Calculated properties

r²SCAN+rVV10 gives the 8-formula-unit perovskite BaTiO3 cell containing 1 Ga in place of Ti and 1 H on interstitial sites (lowest arrangement found, stress-free, space group P1) (remark: not checked against measurements) a maximum displacement of oxygen atoms from their ideal sites of 0.12 Å, an average length of the bonds to hydrogen of 0.967 Å, a minimum bond length around H of 0.967 Å and a H-site ECoN of 1.